{"formula": "ordered Mg0.5Zn0.5O", "sg": "R-3m, #166", "xc": "PBE+D3(BJ)", "calculated energy gap [eV]": 2.18, "measured": "Mg0.5Zn0.5O (alloy): band gap 4.5 eV (film)"}
{"formula": "MoW2S3Se3", "sg": "Cm, #8", "xc": "LDA", "remark": "doubtful: it includes the strain energy of another functional's geometry", "formation energy [eV/atom]": -0.85}
{"formula": "CeO2", "sg": "I41/amd", "case": "(100) surface, 8.5 Å film", "xc": "r2SCAN", "electron affinity [eV]": 3.61, "measured": "CeO2 (Fm-3m): electron affinity 4 eV (from conduction band minimum versus vacuum)"}
{"formula": "MgGeN2", "sg": "P3m1", "case": "(11-20) surface, 6.4 Å film", "xc": "PBEsol", "ionization energy [eV]": 5.08}
{"formula": "WNbSe3S", "sg": "Cm, #8", "xc": "LDA", "remark": "doubtful", "D(E) averaged from about 0.4 eV below to about 0.4 eV above EF [states/eV per atom]": 0.481}
{"formula": "ordered LiCl0.6Br0.4", "sg": "R-3m, #166", "xc": "LDA", "a-axis lattice constant [Å]": 3.626, "lattice constant c [Å]": 44.30}
{"formula": "ordered LiIn0.5Al0.5S2", "sg": "I-4, #82", "xc": "PBE", "a-axis lattice constant [Å]": 5.685, "lattice constant c [Å]": 10.78}
{"formula": "Fe2BaPAs", "sg": "I4mm, #107", "case": "(100) surface plane, 5.8 Å thick film", "xc": "WC", "remark": "doubtful", "D(E) averaged from about 0.2 eV below to about 0.2 eV above EF [states/eV per atom]": 1.326}